Crystal, Space group, Method, Result
trigonal CsK3Na8, P3m1, r2SCAN, nearest neighbours (Na–Na) 3.74 Å; nearest neighbours (K–Na) 4.36 Å; nearest neighbours (Cs–Na) 4.44 Å
YSc2ZrN4, P2/m, r2SCAN, nearest neighbours (Sc–N) 2.26 Å; nearest neighbours (Zr–N) 2.28 Å; nearest neighbours (Y–N) 2.36 Å